Simulation summary

cubic perovskite NbBaO3, -2% biaxial strain parallel to (001) / AM05 / density of states within about 0.2 eV of the Fermi energy: 0.233 states/eV per atom
Ni7Au (space group Fm-3m), on the lattice of CuNi7 / AM05 / density of states within about 0.2 eV of the Fermi energy: 1.601 states/eV per atom / spin polarisation near the Fermi level: -79.67 % / highest spin moment of any atom: 0.657 Bohr magnetons